NaMoOF2 in Imma
functional: HSE
calculated band gap: 2.3 eV

Y2FeCo3 in P63/mmc
functional: GGA-PBEsol
energy of formation: -0.1 eV/atom

Y2GaGe2 in P4/mbm, no. 127
functional: r²SCAN
energy of formation: -0.8 eV/atom

IrAsTe2Cl in P21
functional: HSE
calculated band gap: 1.0 eV

Li2RhGa in F-43m
functional: r²SCAN
density: 5.91 g/cm³
cohesive energy: 3.35 eV/atom
states at Fermi level: 0.31 per eV per atom

RbAuSe in Cmcm, no. 63
functional: r²SCAN
energy of formation: -0.9 eV/atom

La2FeAlO6 in R-3, no. 148
functional: HSE
narrowing of the HSE06 gap on aligning the spins: 0.02 eV
HSE06 gap with parallel spins: 3.70 eV

Ba2SiP4 in I-42d
functional: r²SCAN
net moment: 0.0 μB/atom